{"compound": "CaPS₃", "space_group": "R3̄", "method": "PET-OMAD-S (machine-learned potential)", "remark": "doubtful: it includes the strain energy of another functional's geometry", "formation enthalpy [eV per atom]": -1.1}
{"compound": "Mg₂YSbO₆", "space_group": "R3", "method": "SevenNet-l3i5 (machine-learned potential)", "formation enthalpy [eV per atom]": -2.5}
{"compound": "Ag₂HgSiSeTe₃", "space_group": "P1", "method": "PET-OMAD-S (machine-learned potential)", "formation enthalpy [eV per atom]": 0.0}
{"compound": "Pt₄GeSe₅", "space_group": "R3̄m", "method": "DFT-HSE06", "formation enthalpy [eV per atom]": -0.1}
{"compound": "TiWV₂C₄", "space_group": "C2/m", "method": "DFT-PBEsol", "formation enthalpy [eV per atom]": -0.5}
{"compound": "Ca₂HgO₂I₂", "space_group": "C2/m", "method": "DFT-r2SCAN", "formation enthalpy [eV per atom]": -2.0}
{"compound": "TaSi2", "space_group": "Pnma", "method": "PET-OMat-S (machine-learned potential)", "formation enthalpy [eV per atom]": -0.4, "observed": "TaSi2 (P6222): formation enthalpy = -27.9 kcal/mol (298 K)"}
{"compound": "TaCoIr", "space_group": "P6₃/mmc", "method": "DFT-PBEsol", "formation enthalpy [eV per atom]": -0.5}